We ran RPBE at r2SCAN's lattice on B on Si's site next to Hf on Si's site in β-Si3N4 (P63/m) (charge 0, C1 but nearly Cs symmetry) and found that its mean B–N distance (defect B to 3 N neighbours) is 1.565 Å.